Crystal, Case, Method, Remark, Result
V_O with added H near the a-Al2O3/a-InGaZn4O7 interface, distance from interface 1 into the amorphous InGaZn4O7: 6.4 Å, DFT (r2SCAN), one site in one model; the glass itself may hold the carrier; the passivant doesn't stay bonded at the defect; includes a wider rearrangement of the stack; the same calculation in HSE06 missed its lab check, +3/+1 CTL referenced to the VBM of amorphous InGaZn4O7 1.11 eV
"near-interface O vacancy with added NH, for a-HfO2 on a-InGaZn4O7", distance from interface 1 into the amorphous HfO2: 0.2 Å, hybrid DFT (HSE06), one site in one model; the passivant doesn't stay bonded at the defect; includes a wider rearrangement of the stack; this method missed its lab check, +4/+3 CTL referenced to the VBM of amorphous InGaZn4O7 1.07 eV